With r2SCAN+rVV10, we obtain for the band of the O-H stretch of hydrogen-bonded OH bonded to Si (the higher in wavenumber of 2 such; one mode per cell) at the reacting site before the step O-H* + Si(nPr)(OMe)3 → O-Si(OMe)3* + C3H8 on a-SiO2 (4.1 OH/nm²) (cell area 1.5 nm²) (remark: not checked against measurements; one small patch, and a learned potential made the glass) an infrared band strength per cell for out-of-plane polarisation of 12 km/mol.